DFT results

compound  case  method  remark  log10 of the forward rate coefficient in s⁻¹ at 200 °C  log10 of the forward rate coefficient in s⁻¹ at 300 °C  log10 of the forward rate coefficient in s⁻¹ at 400 °C
H₂* → 2 H* on MeCp-precovered Ir(211) (2.2 MeCp nm⁻²)  slab area 1.82 × 10⁻¹⁴ cm² per cell  harmonic transition-state theory on rev-vdW-DF2  this method missed its lab check on clean surfaces' barriers; it may split as it lands; the barrier may be too high, as the path starts above the reactants' lowest state; the saddle is mainly another motion than the bond's breaking  6.4  7.3  8.0